amorphous In-Ga-Zn-O (In:Ga:Zn = 10:1:1), In atom (bonded to 5 O; 3.30 Å from the defect) at interstitial H (charge +1; as a hydroxyl; nearest metals In at 2.8 Å, In at 2.9 Å, In at 2.9 Å, In at 3.0 Å and In at 3.0 Å) by HSE06 on r2SCAN geometries (remark: such values missed their lab check, which had only other elements; a learned potential made the glass; includes a lasting rearrangement of the glass) → ¹¹⁵In quadrupolar coupling constant C_Q 223 MHz